Computed values

r²SCAN predicts that 2H-NbS2 (remark: doubtful: the cells may differ in a second way, such as a distortion that only some of them made, so their differences needn't come from the stated change) has a density of states within about 0.4 eV of the Fermi level of 0.693 states/eV per atom.
GGA-PBEsol gives the (110) surface of YCrO4 (I41/amd) (5.0 Å film) a surface energy of 0.76 J/m².
r²SCAN+SOC predicts that the (100) surface of Sr4Sn2Bi5 (P2/m) (16.0 Å film) (remark: doubtful) has a density of states within about 0.2 eV of the Fermi level of 0.607 states/eV per atom.
rVV10 gives Ga2ZnSiAs4 (No. 121) an elastic constant C44 of 51.47 GPa, a Poisson's ratio (Hill average) of 0.234, a longitudinal speed of sound in a polycrystal of 4.919 km/s, a transverse speed of sound in a polycrystal of 2.898 km/s and an elastic Debye temperature of 334.6 K.